Formula, Symmetry, System, Theory, Result
Ca2O6RhTa, P2_1/c, n-type carriers, HSE06 with spin–orbit coupling, peak τ-scaled power factor σS²/τ at 300 K 29 ×10¹⁰ W/(m K² s); peak τ-scaled power factor σS²/τ at 600 K 61 ×10¹⁰ W/(m K² s); peak τ-scaled power factor σS²/τ at 900 K 88 ×10¹⁰ W/(m K² s)
Gd2O3, R-3c, -, DFT-r2SCAN, Gd RMS displacement per axis at 0 K 0.031 Å; O RMS displacement per axis at 0 K 0.057 Å